Relaxed structures from a DFT study of atomic O adsorbed on Mo(321) precovered with 13.2 O per nm²

They can include metastable forms and reference structures, such as a clean host or a free molecule. Learned potentials proposed many of the starting structures, and made any amorphous part.

A slab (Mo99O23), relaxed in rev-vdW-DF2 with the first 45 atoms held:
122
Lattice="13.6343 0 0 -5.9991 12.2436 0 0 0 22.5" pbc="T T F"
Mo 0 0 6
Mo 2.363 1.36 6
Mo 4.727 2.721 6
Mo 7.09 4.081 6
Mo 9.453 5.442 6
Mo -1.818 6.802 6
Mo 0.545 8.162 6
Mo 2.909 9.523 6
Mo 5.272 10.883 6
Mo 9.271 0.291 6.841
Mo 11.635 1.652 6.841
Mo 0.364 3.012 6.841
Mo 2.727 4.373 6.841
Mo 5.09 5.733 6.841
Mo 7.453 7.093 6.841
Mo -3.818 8.454 6.841
Mo -1.454 9.814 6.841
Mo 0.909 11.175 6.841
Mo 4.908 0.583 7.683
Mo 7.272 1.943 7.683
Mo 9.635 3.304 7.683
Mo -1.636 4.664 7.683
Mo 0.727 6.025 7.683
Mo 3.09 7.385 7.683
Mo 5.454 8.745 7.683
Mo 7.817 10.106 7.683
Mo -3.454 11.466 7.683
Mo 0.545 0.875 8.525
Mo 2.909 2.235 8.525
Mo 5.272 3.595 8.525
Mo 7.635 4.956 8.525
Mo 9.998 6.316 8.525
Mo -1.272 7.677 8.525
Mo 1.091 9.037 8.525
Mo 3.454 10.397 8.525
Mo 5.817 11.758 8.525
Mo 9.817 1.166 9.366
Mo 12.18 2.526 9.366
Mo 0.909 3.887 9.366
Mo 3.272 5.247 9.366
Mo 5.636 6.608 9.366
Mo 7.999 7.968 9.366
Mo -3.272 9.328 9.366
Mo -0.909 10.689 9.366
Mo 1.454 12.049 9.366
Mo 3.086 0.093 10.188
Mo 5.447 1.457 10.191
Mo 7.811 2.818 10.187
Mo 10.176 4.177 10.192
Mo -1.096 5.543 10.189
Mo 1.259 6.9 10.183
Mo 3.622 8.257 10.197
Mo 5.986 9.615 10.195
Mo -5.287 10.973 10.182
Mo 12.362 0.393 11.063
Mo 1.101 1.75 11.052
Mo 3.463 3.111 11.052
Mo 5.815 4.476 11.067
Mo 8.179 5.841 11.067
Mo -3.089 7.195 11.06
Mo -0.726 8.562 11.059
Mo 1.636 9.921 11.068
Mo 4.004 11.28 11.059
Mo 7.983 0.687 11.913
Mo 10.344 2.047 11.936
Mo -0.9 3.399 11.885
Mo 1.438 4.759 11.904
Mo 3.771 6.12 11.923
Mo 8.519 8.841 11.911
Mo -2.763 10.207 11.909
Mo -0.383 11.566 11.938
Mo 6.143 7.474 11.951
Mo 6.016 2.365 12.744
Mo 8.378 3.738 12.721
Mo -0.533 6.484 12.732
Mo 1.823 7.818 12.747
Mo 6.554 10.524 12.745
Mo -4.716 11.895 12.717
Mo 3.661 0.983 12.752
Mo 10.754 5.055 12.754
Mo 4.192 9.145 12.76
Mo 12.724 1.301 13.646
Mo 1.508 2.589 13.634
Mo 3.859 3.943 13.643
Mo 6.183 5.36 13.65
Mo 8.574 6.724 13.646
Mo -2.66 8.06 13.62
Mo -0.37 9.519 13.616
Mo 2.023 10.819 13.644
Mo 4.41 12.13 13.632
O 2.327 0.581 14.248
O 7.108 3.302 14.247
O 9.426 4.663 14.245
O 7.647 11.461 14.242
O 4.693 1.984 14.256
Mo 1.652 5.455 14.343
O -1.784 5.984 14.263
O 0.63 7.201 14.311
O 2.885 8.713 14.263
O 5.244 10.116 14.256
Mo 8.172 1.447 14.447
Mo -0.755 4.129 14.423
Mo 8.716 9.595 14.433
Mo 4.009 6.882 14.536
Mo -2.576 10.976 14.536
Mo 5.781 0.109 14.641
Mo 10.514 2.792 14.558
Mo 6.351 8.249 14.613
O 0.098 2.418 15.043
O 9.568 7.877 15.031
O -1.77 9.234 15.046
O 3.004 11.963 15.044
O 11.311 1.05 15.07
O 2.424 3.78 15.063
O 4.768 5.115 15.069
O 7.175 6.474 15.071
O 0.618 10.583 15.067
O 6.876 1.091 15.824
O 11.556 3.748 15.796
O 7.429 9.235 15.815
O 4.926 7.786 15.88
O -1.635 11.902 15.878

A slab (Mo99O23), relaxed in rev-vdW-DF2 with the first 45 atoms held:
122
Lattice="13.6343 0 0 -5.9991 12.2436 0 0 0 22.5" pbc="T T F"
Mo 0 0 6
Mo 2.363 1.36 6
Mo 4.727 2.721 6
Mo 7.09 4.081 6
Mo 9.453 5.442 6
Mo -1.818 6.802 6
Mo 0.545 8.162 6
Mo 2.909 9.523 6
Mo 5.272 10.883 6
Mo 9.271 0.291 6.841
Mo 11.635 1.652 6.841
Mo 0.364 3.012 6.841
Mo 2.727 4.373 6.841
Mo 5.09 5.733 6.841
Mo 7.453 7.093 6.841
Mo -3.818 8.454 6.841
Mo -1.454 9.814 6.841
Mo 0.909 11.175 6.841
Mo 4.908 0.583 7.683
Mo 7.272 1.943 7.683
Mo 9.635 3.304 7.683
Mo -1.636 4.664 7.683
Mo 0.727 6.025 7.683
Mo 3.09 7.385 7.683
Mo 5.454 8.745 7.683
Mo 7.817 10.106 7.683
Mo -3.454 11.466 7.683
Mo 0.545 0.875 8.525
Mo 2.909 2.235 8.525
Mo 5.272 3.595 8.525
Mo 7.635 4.956 8.525
Mo 9.998 6.316 8.525
Mo -1.272 7.677 8.525
Mo 1.091 9.037 8.525
Mo 3.454 10.397 8.525
Mo 5.817 11.758 8.525
Mo 9.817 1.166 9.366
Mo 12.18 2.526 9.366
Mo 0.909 3.887 9.366
Mo 3.272 5.247 9.366
Mo 5.636 6.608 9.366
Mo 7.999 7.968 9.366
Mo -3.272 9.328 9.366
Mo -0.909 10.689 9.366
Mo 1.454 12.049 9.366
Mo 3.085 0.098 10.178
Mo 5.449 1.465 10.191
Mo 7.812 2.826 10.184
Mo 10.19 4.187 10.217
Mo -1.07 5.549 10.2
Mo 1.253 6.899 10.207
Mo 3.612 8.253 10.205
Mo 5.98 9.606 10.199
Mo -5.285 10.969 10.179
Mo 1.091 1.751 11.049
Mo 3.451 3.118 11.048
Mo -3.077 7.195 11.048
Mo -0.721 8.549 11.047
Mo 12.36 0.38 11.053
Mo 5.817 4.483 11.069
Mo 8.178 5.852 11.057
Mo 1.635 9.923 11.064
Mo 3.997 11.27 11.056
Mo 7.984 0.684 11.915
Mo 10.34 2.016 11.899
Mo -0.908 3.377 11.943
Mo 1.444 4.759 11.949
Mo 3.782 6.123 11.892
Mo 8.509 8.837 11.905
Mo -2.754 10.206 11.895
Mo -0.386 11.572 11.915
Mo 6.135 7.478 11.971
Mo 3.667 0.987 12.731
Mo 6.026 2.372 12.732
Mo 8.379 3.736 12.706
Mo 10.779 5.043 12.674
Mo 6.548 10.515 12.735
Mo -4.707 11.877 12.694
Mo -0.52 6.445 12.808
Mo 1.792 7.809 12.759
Mo 4.178 9.161 12.758
Mo -2.613 8.144 13.548
Mo 12.74 1.212 13.626
Mo 1.522 2.554 13.601
Mo 3.853 3.993 13.627
Mo 6.225 5.383 13.638
Mo 8.681 6.704 13.609
Mo -0.342 9.566 13.565
Mo 4.411 12.118 13.635
Mo 2.037 10.802 13.651
O 2.333 0.579 14.226
O 4.696 2.01 14.228
O 7.127 3.306 14.24
O 9.498 4.642 14.212
O 5.23 10.144 14.248
O 7.647 11.472 14.222
O 2.842 8.74 14.258
Mo 10.507 2.769 14.44
Mo 8.744 9.618 14.407
Mo 8.17 1.441 14.454
Mo 3.93 6.863 14.488
Mo -2.543 11.033 14.544
Mo 5.797 0.143 14.608
Mo -0.743 4.038 14.59
Mo 6.348 8.236 14.648
Mo 1.664 5.385 14.76
O -0.24 5.939 14.783
O 0.119 2.318 15.025
O 4.823 5.125 15.036
O 7.245 6.494 15.036
O 9.632 7.91 14.97
O -1.745 9.269 15.002
O 11.321 1.049 15.053
O 2.477 3.646 15.073
O 0.622 10.607 15.056
O 3.007 11.964 15.055
O 6.883 1.111 15.832
O 11.551 3.761 15.822
O 4.997 7.83 15.839
O 7.477 9.258 15.788
O 2.559 6.416 15.938
O -1.617 11.948 15.88

A slab (Mo99O23), relaxed in rev-vdW-DF2 with the first 45 atoms held:
122
Lattice="13.6343 0 0 -5.9991 12.2436 0 0 0 22.5" pbc="T T F"
Mo 0 0 6
Mo 2.363 1.36 6
Mo 4.727 2.721 6
Mo 7.09 4.081 6
Mo 9.453 5.442 6
Mo -1.818 6.802 6
Mo 0.545 8.162 6
Mo 2.909 9.523 6
Mo 5.272 10.883 6
Mo 9.271 0.291 6.841
Mo 11.635 1.652 6.841
Mo 0.364 3.012 6.841
Mo 2.727 4.373 6.841
Mo 5.09 5.733 6.841
Mo 7.453 7.093 6.841
Mo -3.818 8.454 6.841
Mo -1.454 9.814 6.841
Mo 0.909 11.175 6.841
Mo 4.908 0.583 7.683
Mo 7.272 1.943 7.683
Mo 9.635 3.304 7.683
Mo -1.636 4.664 7.683
Mo 0.727 6.025 7.683
Mo 3.09 7.385 7.683
Mo 5.454 8.745 7.683
Mo 7.817 10.106 7.683
Mo -3.454 11.466 7.683
Mo 0.545 0.875 8.525
Mo 2.909 2.235 8.525
Mo 5.272 3.595 8.525
Mo 7.635 4.956 8.525
Mo 9.998 6.316 8.525
Mo -1.272 7.677 8.525
Mo 1.091 9.037 8.525
Mo 3.454 10.397 8.525
Mo 5.817 11.758 8.525
Mo 9.817 1.166 9.366
Mo 12.18 2.526 9.366
Mo 0.909 3.887 9.366
Mo 3.272 5.247 9.366
Mo 5.636 6.608 9.366
Mo 7.999 7.968 9.366
Mo -3.272 9.328 9.366
Mo -0.909 10.689 9.366
Mo 1.454 12.049 9.366
Mo 3.081 0.088 10.188
Mo 5.44 1.452 10.194
Mo 7.808 2.811 10.186
Mo 10.172 4.18 10.186
Mo -1.101 5.539 10.18
Mo 1.267 6.904 10.185
Mo 3.642 8.267 10.225
Mo 5.996 9.616 10.201
Mo -5.296 10.974 10.196
Mo 1.094 1.75 11.05
Mo 12.361 0.394 11.053
Mo 3.453 3.106 11.056
Mo 5.815 4.468 11.061
Mo 8.175 5.843 11.059
Mo -3.085 7.195 11.051
Mo -0.718 8.561 11.056
Mo 1.638 9.925 11.069
Mo 3.994 11.281 11.051
Mo 7.963 0.687 11.913
Mo 10.341 2.045 11.921
Mo -0.915 3.407 11.884
Mo 1.428 4.758 11.92
Mo 3.788 6.097 11.9
Mo 8.509 8.843 11.909
Mo -2.761 10.194 11.911
Mo -0.4 11.557 11.945
Mo 6.155 7.462 11.991
Mo 3.651 0.985 12.748
Mo 6.006 2.359 12.743
Mo 8.378 3.731 12.713
Mo 10.743 5.065 12.739
Mo -0.518 6.463 12.716
Mo 1.846 7.768 12.74
Mo 4.259 9.156 12.726
Mo -4.729 11.892 12.716
Mo 6.492 10.525 12.768
Mo 12.748 1.299 13.633
Mo 1.493 2.618 13.619
Mo 6.213 5.327 13.626
Mo 8.624 6.685 13.615
Mo -2.677 8.071 13.615
Mo -0.337 9.457 13.633
Mo 2.107 10.78 13.639
Mo 4.411 12.214 13.574
Mo 3.82 4.001 13.65
O 2.342 0.543 14.245
O 4.681 1.991 14.239
O 7.107 3.295 14.242
O 9.427 4.657 14.248
O -1.782 5.998 14.246
O 0.529 7.388 14.235
O 2.922 8.78 14.219
O 7.623 11.441 14.245
Mo 8.165 1.455 14.447
Mo -0.731 4.163 14.403
Mo 8.723 9.62 14.377
Mo 3.961 6.88 14.482
Mo -2.533 10.97 14.512
Mo 5.814 0.078 14.608
Mo 10.534 2.845 14.557
Mo 1.645 5.531 14.569
Mo 6.385 8.128 14.806
O 11.309 1.075 15.036
O 0.094 2.443 15.034
O 4.809 5.133 15.046
O 9.548 7.892 15.013
O -1.758 9.213 15.05
O 3.045 11.981 15.012
O 2.401 3.764 15.069
O 7.231 6.397 15.072
O 0.668 10.574 15.053
O 6.878 1.091 15.814
O 11.564 3.773 15.797
O 7.399 9.303 15.805
O 2.571 6.455 15.855
O 4.962 7.909 15.904
O -1.597 11.886 15.86

A slab (Mo99O22), relaxed in rev-vdW-DF2 with the first 45 atoms held:
121
Lattice="13.6343 0 0 -5.9991 12.2436 0 0 0 22.5" pbc="T T F"
Mo 0 0 6
Mo 2.363 1.36 6
Mo 4.727 2.721 6
Mo 7.09 4.081 6
Mo 9.453 5.442 6
Mo -1.818 6.802 6
Mo 0.545 8.162 6
Mo 2.909 9.523 6
Mo 5.272 10.883 6
Mo 9.271 0.291 6.841
Mo 11.635 1.652 6.841
Mo 0.364 3.012 6.841
Mo 2.727 4.373 6.841
Mo 5.09 5.733 6.841
Mo 7.453 7.093 6.841
Mo -3.818 8.454 6.841
Mo -1.454 9.814 6.841
Mo 0.909 11.175 6.841
Mo 4.908 0.583 7.683
Mo 7.272 1.943 7.683
Mo 9.635 3.304 7.683
Mo -1.636 4.664 7.683
Mo 0.727 6.025 7.683
Mo 3.09 7.385 7.683
Mo 5.454 8.745 7.683
Mo 7.817 10.106 7.683
Mo -3.454 11.466 7.683
Mo 0.545 0.875 8.525
Mo 2.909 2.235 8.525
Mo 5.272 3.595 8.525
Mo 7.635 4.956 8.525
Mo 9.998 6.316 8.525
Mo -1.272 7.677 8.525
Mo 1.091 9.037 8.525
Mo 3.454 10.397 8.525
Mo 5.817 11.758 8.525
Mo 9.817 1.166 9.366
Mo 12.18 2.526 9.366
Mo 0.909 3.887 9.366
Mo 3.272 5.247 9.366
Mo 5.636 6.608 9.366
Mo 7.999 7.968 9.366
Mo -3.272 9.328 9.366
Mo -0.909 10.689 9.366
Mo 1.454 12.049 9.366
Mo 3.087 0.095 10.187
Mo 5.45 1.457 10.193
Mo 7.812 2.817 10.19
Mo 10.177 4.176 10.196
Mo -1.102 5.543 10.182
Mo 1.259 6.905 10.174
Mo 3.627 8.254 10.193
Mo 5.989 9.614 10.196
Mo -5.284 10.978 10.184
Mo 12.364 0.396 11.067
Mo 1.105 1.754 11.072
Mo 3.464 3.118 11.056
Mo 5.812 4.474 11.078
Mo 8.177 5.841 11.07
Mo -3.093 7.193 11.06
Mo -0.726 8.569 11.053
Mo 1.633 9.931 11.066
Mo 4.005 11.278 11.058
Mo 7.98 0.691 11.923
Mo 10.344 2.041 11.934
Mo -0.912 3.404 11.899
Mo 1.425 4.766 11.882
Mo 3.766 6.106 11.921
Mo 8.52 8.835 11.914
Mo -2.754 10.199 11.913
Mo -0.386 11.562 11.941
Mo 6.139 7.467 11.957
Mo 3.678 0.969 12.748
Mo 6.02 2.379 12.746
Mo 8.387 3.741 12.728
Mo -0.543 6.515 12.712
Mo 1.831 7.852 12.716
Mo 6.555 10.517 12.746
Mo -4.703 11.864 12.711
Mo 10.761 5.071 12.759
Mo 4.202 9.147 12.754
Mo 12.74 1.263 13.639
Mo 1.548 2.592 13.588
Mo -2.678 8.062 13.629
Mo -0.354 9.457 13.649
Mo 2.019 10.824 13.647
Mo 4.416 12.129 13.632
Mo 3.792 3.924 13.674
Mo 6.169 5.348 13.657
Mo 8.563 6.708 13.654
O 2.333 0.597 14.23
Mo 1.659 5.559 14.218
O 7.657 11.45 14.243
O 4.674 2.015 14.251
O 7.109 3.311 14.25
O 9.445 4.655 14.255
O -1.744 5.964 14.263
O 0.552 7.413 14.252
O 2.892 8.73 14.25
O 5.246 10.116 14.258
Mo 8.182 1.456 14.446
Mo -0.656 4.123 14.41
Mo 8.712 9.587 14.435
Mo 10.56 2.801 14.547
Mo 4 6.878 14.537
Mo -2.554 10.971 14.53
Mo 5.79 0.096 14.641
Mo 6.343 8.239 14.621
O 0.173 2.393 15.012
O 9.554 7.865 15.039
O 3.009 11.969 15.043
O 11.331 1.043 15.063
O 4.71 5.089 15.071
O 7.161 6.459 15.079
O -1.78 9.222 15.065
O 0.624 10.58 15.081
O 6.876 1.097 15.816
O 11.627 3.726 15.776
O 7.423 9.227 15.817
O 4.917 7.779 15.888
O -1.629 11.902 15.881
